Crystal; Symmetry; Method; Remark; In6P2As3Sb–Al6P2As3Sb mixing energy (Cm endmembers as reference) [meV atom⁻¹]
Al4In2P2As3Sb; Cm; SCAN; doubtful: it includes the strain energy of another functional's geometry; 10.92